1. HfGe2N4 in Fd-3m: PET-OMat-S+D3(BJ) (machine-learned potential) mixing energy relative to Ge3N4 and Hf3N4 in the Fd-3m structure 180.1 meV per atom
2. Ta5NbN6 in Cm, No. 8, Zr at the Ta position (Zr_Ta) (site 4 of 4), 1 in 10: r2SCAN+rVV10 D(E) averaged from about 0.4 eV below to about 0.4 eV above EF 0.090 states/eV per atom